DFT (PBEsol) gives Zn migration by the vacancy mechanism in Ag (space group Fm-3m) (path: the lowest for long-range travel, on Ag's site, paired with a vacancy of Ag) (remark: a rival form or path lies close; this method missed its lab check) a lowest principal value of the saddle's elastic dipole less the ground state's orientation average (positive if it expands the crystal) of -0.5 eV, a middle principal value of the saddle's elastic dipole less the ground state's orientation average (positive if it expands the crystal) of 0.4 eV and a highest principal value of the saddle's elastic dipole less the ground state's orientation average (positive if it expands the crystal) of 4.9 eV.
HSE06 hybrid DFT predicts that Ru diffusing interstitially in AlAs (path: the lowest for long-range travel, charge 0) (remark: not checked against measurements) has a lowest principal value of the saddle's elastic dipole less the ground state's orientation average (positive if it expands the crystal) of 1.9 eV, a middle principal value of the saddle's elastic dipole less the ground state's orientation average (positive if it expands the crystal) of 4.5 eV and a highest principal value of the saddle's elastic dipole less the ground state's orientation average (positive if it expands the crystal) of 5.5 eV.
r2SCAN meta-GGA predicts that S migration by the vacancy mechanism in alpha-Al2O3 (space group R-3c) (path: the lowest for long-range travel within one plane, on O's site, paired with a vacancy of O, charge 0) (remark: a rival form or path lies close; a doubtful electronic state; not checked against measurements) has a lowest principal value of the saddle's elastic dipole less the ground state's orientation average (positive if it expands the crystal) of 1.0 eV, a middle principal value of the saddle's elastic dipole less the ground state's orientation average (positive if it expands the crystal) of 10.4 eV and a highest principal value of the saddle's elastic dipole less the ground state's orientation average (positive if it expands the crystal) of 11.5 eV.
HSE06 hybrid DFT gives Mo diffusing interstitially in α-quartz GeO2 (space group P3_121, trigonal) (path: the lowest for long-range travel along one line, charge +2) (remark: a rival form or path lies close; the supercell may bias an open shell's anisotropy; not checked against measurements) a lowest principal value of the saddle's elastic dipole less the ground state's orientation average (positive if it expands the crystal) of -5.5 eV, a middle principal value of the saddle's elastic dipole less the ground state's orientation average (positive if it expands the crystal) of -1.8 eV and a highest principal value of the saddle's elastic dipole less the ground state's orientation average (positive if it expands the crystal) of 2.7 eV.
r2SCAN meta-GGA gives As diffusing interstitially in C-type Sc2O3 (path: the lowest for long-range travel, charge -1) (remark: not checked against measurements) a lowest principal value of the saddle's elastic dipole less the ground state's orientation average (positive if it expands the crystal) of -4.8 eV, a middle principal value of the saddle's elastic dipole less the ground state's orientation average (positive if it expands the crystal) of 5.6 eV and a highest principal value of the saddle's elastic dipole less the ground state's orientation average (positive if it expands the crystal) of 12.7 eV.